First-principles data

| compound | space group | case | functional | remark | result |
|---|---|---|---|---|---|
| t-zirconium oxide | - | Sn-for-Zr substitution | DD-RSH-CAM | this charge state isn't settled | distance from the Sn atom to its nearest neighbour, O (charge +2) 1.98 Å; displacement of the Sn atom from the lattice site (charge +2) 0.06 Å; distance from the Sn atom to its nearest neighbour, O (charge 0) 1.99 Å; displacement of the Sn atom from the lattice site (charge 0) 0.01 Å; distance from the Sn atom to its nearest neighbour, O (charge -2) 2.35 Å; displacement of the Sn atom from the lattice site (charge -2) 0.00 Å |
| ferroelectric LiNbO3 | R3c | Sn on Li's site | HSE06 | this charge state isn't settled | distance from the Sn atom to its nearest neighbour, O (charge +3) 2.02 Å; displacement of the Sn atom from the lattice site (charge +3) 0.04 Å; distance from the Sn atom to its nearest neighbour, O (charge +1) 2.28 Å; displacement of the Sn atom from the lattice site (charge +1) 0.30 Å |
| hafnium dioxide | #137 | Sn-for-Hf substitution | DD-RSH-CAM | this charge state isn't settled | distance from the Sn atom to its nearest neighbour, O (charge +2) 1.99 Å; displacement of the Sn atom from the lattice site (charge +2) 0.05 Å; distance from the Sn atom to its nearest neighbour, O (charge 0) 1.99 Å; displacement of the Sn atom from the lattice site (charge 0) 0.03 Å; distance from the Sn atom to its nearest neighbour, O (charge -2) 2.36 Å; displacement of the Sn atom from the lattice site (charge -2) 0.00 Å |
| ceria (CeO2) | Fm-3m | Sn on Ce's site | DD-RSH-CAM | this charge state isn't settled | distance from the Sn atom to its nearest neighbour, O (charge +4) 2.01 Å; displacement of the Sn atom from the lattice site (charge +4) 0.57 Å; distance from the Sn atom to its nearest neighbour, O (charge +3) 2.06 Å; displacement of the Sn atom from the lattice site (charge +3) 0.45 Å; distance from the Sn atom to its nearest neighbour, O (charge +2) 2.08 Å; displacement of the Sn atom from the lattice site (charge +2) 0.35 Å |